DFT results

1. Ga<sub>3</sub>N<sub>3</sub>H<sub>2</sub>, sheet: GGA-PBEsol height between the outermost atoms 8.622 Å, lattice constant a 3.171 Å, mean distance from the N site to its first shell of neighbours 1.651 Å